Simulation summary

According to transition-state theory on HSE06-D3(BJ)//r²SCAN+rVV10, the reaction Ga (adatom) + Al (top layer) → Ga (top layer) + Al (adatom) (an adatom's exchange into the top layer) on AlN(10-10) clean surface (1.23 nm² cell) (remark: not checked against measurements) has a log k (base 10, s⁻¹), 1100 °C of 3.2, a log k (base 10, s⁻¹), 1350 °C of 4.7 and a log k (base 10, s⁻¹), 1600 °C of 5.7.
According to transition-state theory on r²SCAN+rVV10, the reaction O-H* + MgCp2 → O-Mg(C5H5)* + CpH (first ligand exchange) on Si(100)-(2×1), with one OH and one H on each dimer, and every OH on the same side of the row (1.18 nm² cell) (remark: this method missed its lab check on barriers; a higher saddle may lie on the way) has a decadic logarithm of the unimolecular rate constant (s⁻¹) for reaction of the adsorbed complex at 100 °C of 10.8, a decadic logarithm of the unimolecular rate constant (s⁻¹) for reaction of the adsorbed complex at 200 °C of 11.3, a decadic logarithm of the unimolecular rate constant (s⁻¹) for reaction of the adsorbed complex at 300 °C of 11.6 and a decadic logarithm of the unimolecular rate constant (s⁻¹) for reaction of the adsorbed complex at 400 °C of 11.8.
At the transition-state theory on HSE06-D3(BJ)//r²SCAN+rVV10 level, the reaction H* + H* → H2(g) (recombinative desorption) at neighbouring atoms of two dimers in one row (Si-H and Si-H) on otherwise clean Si0.5Ge0.5(001)-(2×1) coherently strained to Si (−2.0% strain) (2.36 nm² cell) (remark: r2SCAN+rVV10 missed its lab check on barriers; a higher saddle may lie on the way; its electronic state is in doubt; one random arrangement of the alloy) shows a log k (base 10, s⁻¹), 400 °C of -6.0, a log k (base 10, s⁻¹), 600 °C of -1.3, a log k (base 10, s⁻¹), 800 °C of 1.6 and a log k (base 10, s⁻¹), 1000 °C of 3.6.
According to transition-state theory on HSE06-D3(BJ)//r²SCAN+rVV10, the etch step *NH + HBr(g) → Br (on 1 Al) + *NH-H (HBr splitting its H-Br bond; once the site has reacted with 1 HBr) on bare AlN(10-10) (0.93 nm² cell) (remark: not checked against measurements) has a decadic logarithm of the barrier-crossing rate constant in s⁻¹ from the adsorbed state at 25 °C of 7.0, a decadic logarithm of the barrier-crossing rate constant in s⁻¹ from the adsorbed state at 250 °C of 9.3 and a decadic logarithm of the barrier-crossing rate constant in s⁻¹ from the adsorbed state at 600 °C of 10.5.
At the transition-state theory on HSE06-D3(BJ)//r²SCAN+rVV10 level, the reaction N-H* + Hf(OMe)4 → N-Hf(OMe)3* + MeOH (first ligand exchange) on β-Si3N4(0001) with 6.0 NH2 and 6.0 NH per nm² (1.50 nm² cell) (remark: r2SCAN+rVV10 missed its lab check on barriers; the products lie above the transition state) shows a log k (base 10, s⁻¹) referenced to the adsorbed state, T = 100 °C of 3.4, a log k (base 10, s⁻¹) referenced to the adsorbed state, T = 200 °C of 5.4, a log k (base 10, s⁻¹) referenced to the adsorbed state, T = 300 °C of 6.7 and a log k (base 10, s⁻¹) referenced to the adsorbed state, T = 400 °C of 7.6.
At the transition-state theory on HSE06-D3(BJ)//r²SCAN+rVV10 level, the reaction H* + H* → H2(g) (recombinative desorption) at an adatom and the nearest rest atom (N-H and Ga-H) on H-covered 2×2 GaN(0001) with adsorbed N adatoms (1.05 nm² cell) (remark: r2SCAN+rVV10 missed its lab check on barriers) shows a log k (base 10, s⁻¹), 700 °C of -2.5, a log k (base 10, s⁻¹), 900 °C of 0.2 and a log k (base 10, s⁻¹), 1100 °C of 2.2.
At the transition-state theory on ωB97M-V//r²SCAN+rVV10 level, the reaction O-H* + AlEt3 → O-AlEt2* + C2H6 (first ligand exchange) on hydroxylated (-111) surface of monoclinic HfO2, bearing 2.3 terminal and 2.3 bridging OH groups per square nanometre (1.31 nm² cell) (remark: r2SCAN+rVV10 missed its lab check on barriers; other bonds change too) shows a log k (base 10, s⁻¹) referenced to the adsorbed state, T = 100 °C of 5.4, a log k (base 10, s⁻¹) referenced to the adsorbed state, T = 200 °C of 6.9, a log k (base 10, s⁻¹) referenced to the adsorbed state, T = 300 °C of 7.9 and a log k (base 10, s⁻¹) referenced to the adsorbed state, T = 400 °C of 8.6.
At the transition-state theory on r²SCAN+rVV10 level, the etch step (*O)2SiF2 + HF(g) + H2O(g) → (*O)SiF3 + *OH + H2O(g) (HF breaking the Si-O back bond, with H2O as the proton's relay) on amorphous SiO2 slab with an areal density of 4.1 OH per nm² (at a site where one Si atom starts bonded to F at 1.58, F at 1.58, O at 1.59, O at 1.61 Å, 1.45 nm² cell) (remark: this method missed its lab check on barriers; one patch of a glass that a learned potential made; one site of one small amorphous model; the products lie above the transition state; the reference surface relaxed to a lower form; the surface is metastable, as it has a lower form) shows a common logarithm of the elementary-step rate constant in s⁻¹ at 25 °C, referenced to the adsorbed state of 1.2, a common logarithm of the elementary-step rate constant in s⁻¹ at 250 °C, referenced to the adsorbed state of 5.4 and a common logarithm of the elementary-step rate constant in s⁻¹ at 600 °C, referenced to the adsorbed state of 7.7.
According to transition-state theory on r²SCAN+rVV10, the reaction Si2H6(g) → SiH3* + SiH3* (dissociative adsorption) at the two atoms of one dimer (bare Ge and bare Ge) on otherwise H-covered Si0.75Ge0.25(001)-2×1, strained to the lattice of Si (−1.0%) (2.36 nm² cell) (remark: this method missed its lab check on barriers; one random arrangement of the alloy) has a log k (base 10, s⁻¹) referenced to the adsorbed state, T = 800 °C of 9.9 and a log k (base 10, s⁻¹) referenced to the adsorbed state, T = 1000 °C of 10.2.
At the transition-state theory on ωB97M-V//r²SCAN+rVV10 level, the reaction O-H* + Mo(NtBu)2(NMe2)2 → O-Mo(NtBu)2(NMe2)* + HNMe2 (first ligand exchange) on hydroxylated α-Al2O3 substrate, (0001) face, bridging OH site density 15.3 nm⁻² (1.37 nm² cell) (remark: r2SCAN+rVV10 missed its lab check on barriers) shows a log k (base 10, s⁻¹) referenced to the adsorbed state, T = 100 °C of 0.4, a log k (base 10, s⁻¹) referenced to the adsorbed state, T = 200 °C of 2.7, a log k (base 10, s⁻¹) referenced to the adsorbed state, T = 300 °C of 4.2 and a log k (base 10, s⁻¹) referenced to the adsorbed state, T = 400 °C of 5.3.
According to transition-state theory on rev-vdW-DF2//r²SCAN+rVV10, the reaction (O)2GaEt* + H2O → (O)2Ga(OH)* + C2H6 (co-reactant's ligand exchange; following O-H* + GaEt3 → O-GaEt2* + C2H6 and then O-H* + O-GaEt2* → (O)2GaEt* + C2H6; the grafted Ga is bonded to two O and two OH of the surface) on hydroxylated β-Ga2O3(010), with 5.8 terminal OH and 5.8 bridging OH per nm² (1.37 nm² cell) (remark: r2SCAN+rVV10 missed its lab check on barriers; a higher saddle may lie on the way; the barrier may be largely the molecule's release from another site) has a log k (base 10, s⁻¹) referenced to the adsorbed state, T = 400 °C of 3.1.